Within optB86b-vdW on r²SCAN geometries, the point defect Cd_{Si} in cobalt disilicide (CoSi₂) (Fm-3m, no. 225) (remark: not checked against measurements) is found to have a solution energy (against bulk Cd and bulk Si) of 2.42 eV.